{"formula": "gas-phase dissociative ionization e⁻ + Si(NMe2)2(OEt) → Si(NMe2)(OEt) + NMe2⁺ (rearranged) + 2 e⁻", "xc": "PBE0-D3(BJ)//ωB97X-D3(BJ)", "remark": "not checked against measurements", "thermochemical threshold E_th(0 K) [eV]": 7.79}
{"formula": "added carbon atom in amorphous W36Si14N50", "case": "in one cell, at the most stable site, with nearby atoms Si 1.83, W 2.09, W 2.15, W 2.31 Å away, without zero-point energy", "xc": "r²SCAN", "remark": "not checked against measurements; the glass itself settled at a site, which makes this unsure; a most stable site has a host atom moved to another place, and a lower one may have been missed; a learned potential made the glass", "E_sol per atom at the most stable site, diamond reference [eV]": -0.17}
{"formula": "first transition state in the aqueous cleavage of the Si-O bond of Si(SiH3)3-OH (a cluster model of silicon) by OH⁻", "case": "3 further explicit waters, etchant at 1 mol/L, associative path; at this point: Si-O forms and H transfer", "xc": "ωB97M-V/SMD//B3LYP-D4", "Si–O(leaving group) Wiberg bond index": 0.68, "IAO charge on the central Si atom [e]": 0.52, "q_IAO(leaving O) [e]": -0.93, "WBI(Si–O, forming)": 0.09}
{"formula": "anatase TiO2(001) hydroxylated to 4.7 terminal OH groups/nm²", "case": "Si atom (in C4H13N2Si; bonded to H and 2 N, and to O of the surface) of the adsorbed product of the step O-H* + SiH(NMe2)3 → O-SiH(NMe2)2* + HNMe2, at a coverage of 0.78/nm²", "xc": "r²SCAN ΔSCF on r²SCAN+rVV10 geometries", "remark": "not checked against measurements; the real surface's full reconstruction is left out; the product may have lower forms", "ΔBE(Si 2p3/2) relative to Si bonded to H and 3 N in gas-phase SiH(NMe2)3 [eV]": 0.67, "initial-state part of the Si 2p3/2 shift (relative to Si bonded to H and 3 N in gaseous SiH(NMe2)3) [eV]": 1.67, "final-state (screening) part of the Si 2p3/2 shift (relative to Si bonded to H and 3 N in gaseous SiH(NMe2)3) [eV]": -1.00}
{"formula": "α-quartz SiO2(0001) with 9.7 geminal silanols per nm²", "case": "one impact of a neutral 25 eV Ar atom, incident along the normal, aimed at a point 0.1 Å from the highest Si atom, on a line that passes 1.36 Å from O at the top and 1.42 Å from O 0.2 Å below the top, slab at 0 K, at the moment of the greatest force on the projectile", "xc": "r²SCAN molecular dynamics", "remark": "one trajectory, not a mean", "force experienced by the projectile [eV/Å]": 28.0, "internuclear distance between the projectile and the closest Si atom [Å]": 1.64, "depth of the projectile relative to the highest host atom (positive below, negative above) [Å]": -0.53}
{"formula": "wurtzite ZnO", "case": "Sb_Zn, q = +2, 1 unpaired spin", "xc": "PBEsol", "radial distance R of the 3 nearest O atoms from Sb [Å]": 2.01, "Sb–O stretching force constant for the 3 nearest O neighbors [eV/Å²]": 12.8, "distance between Sb and its 4th closest O neighbour [Å]": 2.02, "spring constant along the line from antimony to the 4th closest oxygen atom [eV/Å²]": 11.7}
{"formula": "gallium zinc oxide (amorphous, 5 Ga per 1 Zn)", "case": "O atom (bonded to 3 Ga; 2.58 Å from the defect) at an O vacancy (charge +2; the missing O was bonded to 3 Ga; nearest metals Ga at 1.9 Å, Ga at 2.2 Å, Ga at 2.3 Å, Ga at 3.0 Å and Ga at 3.5 Å)", "xc": "r²SCAN", "remark": "not checked against measurements; a learned potential made the glass; without the cell's charged background, about 0.2 eV higher per unit of positive charge; with the core hole its sign may differ", "initial-state O 1s binding energy relative to the average for oxygen in the defect-free film [eV]": 0.02, "initial-state chemical shift of the O 1s XPS binding energy from the same atom's defect-free value [eV]": 0.01}
{"formula": "the reaction SiH4* → SiH3* + H* on Si-terminated MnP-type RhSi(011) (axes b < a < c) precovered with 12.6 Si per nm²", "case": "1.58 nm² cell", "xc": "harmonic transition-state theory on RPBE//rev-vdW-DF2", "remark": "the search may have missed a lower arrangement of the layer; the reactant is unbound in this method, so this means little", "log10(k_f/s⁻¹) at 200 °C": 7.0, "log10(k_f/s⁻¹) at 300 °C": 7.8, "log10(k_f/s⁻¹) at 400 °C": 8.3}
{"formula": "alpha-CaF2", "case": "Re_Ca", "xc": "DD-RSH-CAM", "remark": "spin-orbit coupling matters here, and is left out; less sure for a partly filled d or f shell; a charge may not be stable; the host's gap may be too wide", "(0/-) CTL above the VBM [eV]": 10.44, "(0/-) CTL below the CBM [eV]": 2.91, "(-/2-) CTL above the VBM [eV]": 10.53, "(-/2-) CTL below the CBM [eV]": 2.81}
{"formula": "orthorhombic Hf0.5Zr0.5O2 between TiN(111) electrodes", "case": "Ti atom (bonded to 2 O at 1.97 to 2.16 Å, 2 N at 1.99 to 2.05 Å and 1 F at 2.22 Å; bonded to the added F; in the electrode's outer plane that the polarization points towards) at F on O's site (1.1 Å outside the electrode's outer plane that the polarization points towards) in a stack", "xc": "PBEsol ΔSCF on r²SCAN geometries", "remark": "atoms' shifts narrowly missed their lab check; one small model of the interface; includes a wider rearrangement of the stack; atoms move off their sites; the stack's own moments are left out", "Ti 2p binding energy shift with respect to the same atom without the defect [eV]": -0.39, "Ti 2p core-level shift in the initial-state approximation, with respect to the same atom in the absence of the defect [eV]": -0.42, "core-hole screening contribution to the Ti 2p shift with respect to the same atom in the absence of the defect [eV]": 0.03}
{"formula": "gas-phase reactant complex of ZnCl2 + (CH3)3CNH2 -> Zn((CH3)3CNH)Cl + HCl (protolysis)", "case": "in the singlet electronic state", "xc": "ωB97X-D3(BJ)", "H-Cl internuclear distance for the bond formed in going from reactants to products [Å]": 3.00, "Mayer bond index of the H-Cl bond that the reaction creates": 0.00}
{"formula": "gaseous La(NMe2)2(OH)", "case": "name: bis(dimethylamido)(hydroxo)lanthanum", "xc": "ωB97M-V without VV10//ωB97X-D3(BJ)", "magnitude of the dipole moment [D]": 0.25}